Calculated properties

Formula	Symmetry	System	Functional	Remark	Result
Mg3PtSi3Ge2	P-62m	in the unit cell of Mg3PtGa3Ge2	DFT (PBEsol)	-	density of states within about 0.2 eV of the Fermi energy 0.336 states/eV per atom
AlTe	Fm-3m	-	r²SCAN+D3(BJ)	-	density of states within about 0.2 eV of the Fermi energy 0.418 states/eV per atom; Fermi-surface average of v_F 10.29 10⁵ m/s; total-energy difference E − E_R3m 215.1 meV per atom
Sc2Ru3Ga	Cmmm	-	HSE06 hybrid DFT	-	density of states within about 0.2 eV of the Fermi energy 0.527 states/eV per atom; polycrystalline shear modulus in the Voigt-Reuss-Hill approximation 75.17 GPa; Young's modulus (Voigt–Reuss–Hill average) 197.1 GPa; Poisson's ratio (Hill) 0.311; longitudinal wave velocity of the polycrystalline aggregate 5.695 km/s; polycrystalline transverse sound velocity 2.984 km/s
Hf3TiIn	Imm2	+2% uniaxial deformation along [100]	r2SCAN meta-GGA	-	density of states within about 0.2 eV of the Fermi energy 0.914 states/eV per atom; ΔE vs. the undeformed cell 1.521 meV per atom; σ (uniaxial, tension positive) 1.259 GPa
HfIrGa5	P4/mmm	-	DFT (PBEsol)	-	density of states within about 0.2 eV of the Fermi energy 0.384 states/eV per atom; polycrystalline shear modulus in the Voigt-Reuss-Hill approximation 48.68 GPa; Young's modulus (Voigt–Reuss–Hill average) 129.3 GPa; C11 203.0 GPa; C12 60.75 GPa; C13 101.5 GPa
Zr3S4Te2	P-3m1	-	LDA+SOC	-	density of states within about 0.2 eV of the Fermi energy 0.269 states/eV per atom
SrCaCo4Ge4	Cmmm	-	r²SCAN+rVV10	-	density of states within about 0.2 eV of the Fermi energy 0.367 states/eV per atom
Rh3NiGa2	P-3m1	+1.5% shear strain between [0001] and [11-20]	HISS	-	density of states within about 0.2 eV of the Fermi energy 0.161 states/eV per atom; spin polarization near the Fermi level -17.57 %; maximum atom-resolved spin moment 1.482 μ_B; ΔE vs. the undeformed cell 0.904 meV per atom; σ_shear 1.499 GPa
Sr4As	Pm-3m	on the lattice of Ba4As	DFT-LDA	doubtful: the average over energy may be far from the value at the Fermi level itself, and can even change the other way	density of states within about 0.2 eV of the Fermi energy 1.247 states/eV per atom
Sc2Co4BCSi2	Amm2	-	r2SCAN meta-GGA	-	density of states within about 0.2 eV of the Fermi energy 0.378 states/eV per atom
TaNbCN	P-3m1	-	rSCAN	-	density of states within about 0.2 eV of the Fermi energy 0.489 states/eV per atom
Sn5GeSi3C	Cm	at 1 GPa	r2SCAN meta-GGA	-	density of states within about 0.2 eV of the Fermi energy 0.047 states/eV per atom